Formula  Space group  Method  Result
monoclinic C6H20N2O8P2  P21/c  HSE06  calculated E_gap 7.85 eV
Eu2Pd2In  C2/c  r2SCAN  mean Bader charge on europium atoms 1.24 e; mean Bader charge on palladium atoms -1.08 e; mean Bader charge on indium atoms -0.31 e
tetragonal Au-In-Ga compound Au2InGa3  P-4m2  r2SCAN  imaginary part of the interband dielectric function at 0.5 eV 69; imaginary part of the interband dielectric function at 0.75 eV 43; imaginary part of the interband dielectric function at 1 eV 32; imaginary part of the interband dielectric function at 1.25 eV 23; imaginary part of the interband dielectric function at 1.5 eV 19; imaginary part of the interband dielectric function at 2 eV 29
cubic La-Pt-Ga compound La4PtGa12  Im-3m  r2SCAN  imaginary part of the interband dielectric function at 3 eV 13; imaginary part of the interband dielectric function at 5 eV 8.7
triclinic Pm6CoCl10 (promethium cobalt chloride)  P-1  r²SCAN+rVV10  total magnetization excluding 4f moments 0.00 μB per formula unit
BeGeN2  I-42d  r2SCAN  DOS effective mass md* of the conduction band 0.65 m_0; Nc at room temperature 1.3e+19 per cm³; energy separation to the next conduction band 0.00 eV; mh 0.85 m_0; hole DOS effective mass 2.3 m_0; effective density of states at the valence band edge at room temperature 8.5e+19 per cm³
orthorhombic KRhPaS3 (potassium rhodium protactinium sulfide)  Cmcm  r2SCAN  Rh 4d PDOS at EF (states/eV/Rh atom) 0.53; Pa 6d PDOS at EF (states/eV/Pa atom) 0.032; Pa 5f PDOS at EF (states/eV/Pa atom) 0.17; S 3p PDOS at EF (states/eV/S atom) 0.065
tetragonal Sr2Ir3PtAs4 (strontium iridium platinum arsenide)  P-4m2  r2SCAN  resistivity–mean free path product along the worst axis 62.1 ×10⁻¹⁶ Ω m²
monoclinic MnNbTe4 (manganese niobium telluride)  P2/m  r²SCAN+rVV10  first-neighbor distance r(Mn–Te) 2.71 Å; first-neighbor distance r(Nb–Te) 2.80 Å
cubic Rb2PuBr6 (rubidium plutonium bromide)  Fm-3m  r²SCAN+U  Bader volume averaged over Rb sites 31.9 Å^3; Bader volume averaged over Pu sites 18.8 Å^3; Bader volume averaged over Br sites 41.3 Å^3
Pd3PtAu4  I4/mmm  r2SCAN  DOS at the Fermi level (SOC included) 0.59 per eV per atom
orthorhombic Ca2Ge (dicalcium germanide)  Pnma  r2SCAN  average electron effective mass 0.31 m_0
triclinic Na4ZnP6O18·6H2O  P-1  r2SCAN  stiffness coefficient c24 0.8 GPa; stiffness coefficient c25 -2.8 GPa; stiffness coefficient c26 0.3 GPa; stiffness coefficient c34 1.2 GPa; stiffness coefficient c35 8.2 GPa; stiffness coefficient c36 2.4 GPa
monoclinic TlHg3Cl7 (thallium mercury chloride)  C2/m  r²SCAN+rVV10  per-atom electron population of the occupied Tl(6s) states 2.0; occupied Tl 6s band centre relative to the VBM -3.15 eV; per-atom electron population of the occupied Tl(6p) states 0.7; per-atom electron population of the occupied Hg(5d) states 9.9; occupied Hg 5d band centre relative to the VBM -5.77 eV; per-atom electron population of the occupied Cl(3p) states 5.5
tetragonal YInV2O8 (yttrium indium vanadium oxide)  I-4m2  r²SCAN shifted to the HSE06 gap  ordinary-ray index of refraction at a wavelength of 589 nm 2.08; nc(589 nm) 2.26
C17H15NO4  P1  r²SCAN+rVV10  E_hull 306 meV/atom; cohesive energy (E_coh) 5.04 eV per atom; density 1.46 g/cm³